Computed values

PBEsol+SOC predicts that Co2NiY3 [P4/mmm] has a magnetization M of 0.2 Bohr magnetons per atom.

MACE-MPA-0 (machine-learned potential) predicts that AlC2MgTi4 [P-6m2] has a frequency of the lowest Γ-point optical mode (negative values denote imaginary frequencies) of 72.05 1/cm.